Within DFT (r2SCAN), CsNaPd4As4 [C2/m] is found to have a magnetic moment per atom of 0.0 μB per atom.
RbAs4O6I [P6/mmm] was studied in r²SCAN+rVV10, where its average volume per atom equals 19 Å^3/atom.
Within DFT (r2SCAN), CaCdSi [P6_3/mmc] is found to have a crystal density of 4.27 g cm⁻³, a cohesive energy Ec of 3.02 eV/atom and a N(EF) of 0.055 per eV per atom.
Within HSE (33% exact exchange) defect energies in mass action, SnS, doped with 10^15 cm⁻³ Ag, grown at 500 °C with anion share 1 is found to have a log₁₀ of the hole density in cm⁻³ of 19.13, a decimal logarithm of the compensation charge density in cm⁻³ of 13.45 and a thermodynamic supersaturation of -0.859 eV.
Si(111) with coverages θ_H = 2/3 and θ_I = 1/3 at strain ε = −1.75% was studied in hybrid DFT (HSE06), where its IE equals 5.23 eV and its EA equals 4.29 eV.
Within DFT (r2SCAN), SiC: 4H-SiC with 4 C added and 1 Si removed, in charge state −2, structure ee6731 is found to have a relative energy (starting structure = 0) of 0.15 eV.
Within PBEsol, C: diamond with 4 H added, in charge state −1, structure cc029a is found to have a relative energy (starting structure = 0) of -5.89 eV.
Within a learned potential, on a structure that the potential relaxed and DFT didn't, Li7Al3O8 [P-1] is found to have a mean atomic volume of the structure optimised with a machine-learned potential and not with DFT of 9.30 Å^3/atom, a MLIP formation energy (MLIP-relaxed structure, no DFT relaxation) of -2.745 eV/atom and a machine-learned force field energy above the hull of competing phases (MLFF-optimised geometry, not optimised by DFT) of 42 meV atom⁻¹.
YBO3 [R-3c] was studied in DFT (r2SCAN), where its ΔHf equals -3.3 eV/atom.
Pd3H4 [Fm-3m] was studied in r²SCAN+rVV10, where its average volume per atom equals 10 Å^3/atom.
Pd/Pd(100) at 310 K and 0.001 ML/s was studied in DFT (PBE), where its adatom diffusion barrier on a flat terrace equals 0.730 eV and its activation energy for step descent equals 0.856 eV.
Within DFT (PBEsol), the (001) surface of Ag9Au2Sb [C2/m] is found to have a work function Φ of 4.7 eV.